DFT results

| Crystal | Space group | Theory | Average distance between Sr and its 13 nearest neighbours [Å] |
|---|---|---|---|
| orthorhombic BaSrB2F10 | Imm2, No. 44 | HSE06 | 2.865 |